Simulation summary

1. Hf4VTa5Si6 in P3, No. 143: PET-OMAD-S (machine-learned potential) bulk elastic modulus 171 GPa
2. ordered CuIn0.5Al0.5O2 in P2/m, No. 10: SevenNet-0 (machine-learned potential) lowest Γ-point phonon frequency excluding acoustic modes (imaginary reported as negative) 21.87 cm-1